(101) InTi surface (P4/mmm, No. 123); PET-MAD, on structures that it relaxed and DFT didn't (remark: on (101), O next to Ti, H to In); H2O dissociation final-state energy E_FS (adjacent fragments, ML potential energies and geometries): -1.11 eV
CdO5Sr4 (I4/m, No. 87); r2SCAN; ρ_calc: 5.54 g/cm3; decomposition energy (negative if stable): 19 meV atom⁻¹; cohesive energy of the solid: 4.86 eV per atom
RaSrTi2O6 (P4/mmm); a search for surface states (r2SCAN) (remark: may differ on a face or cut of like energy); calculated extent of unoccupied surface states into the band gap: 0.02 eV; calculated extent of occupied surface states into the band gap: 0.25 eV; calculated part of the energy gap E_g taken up by surface states: 0.27 eV
Pd2Te (Pnma, No. 62); r2SCAN; ρ_calc: 9.89 g/cm3; decomposition energy (negative if stable): 30 meV atom⁻¹; cohesive energy of the solid: 3.80 eV per atom; DOS(E_F): 0.49 per eV per atom
AlGe (P-1, No. 2); r2SCAN; shear modulus of elasticity: 43 GPa; Young's modulus (Y): 106 GPa
ScAsO3 (R3m); HSE06; calculated electronic band gap: 5.69 eV
Ca8Y (I4/mmm, No. 139); r2SCAN+rVV10; magnetic moment per atom: 0.00 Bohr magnetons per atom
Ti2Nb3Mo4 (I4/mmm); r2SCAN; E_f: -0.07 eV per atom
KIr2O6 (P-31m); r2SCAN (remark: the magnetic order is undecided); magnetic moment per atom: 0.00 Bohr magnetons per atom
BiIn8Sc7Se16 (C2/m, No. 12); r2SCAN; shear modulus of elasticity: 25 GPa; Young's modulus (Y): 63 GPa
Sr7Au5 (C2/m); r2SCAN; average volume per atom: 35.0 Å³ per atom
AgHgSr (Pnma, No. 62); r2SCAN; magnetic moment per atom: 0.00 Bohr magnetons per atom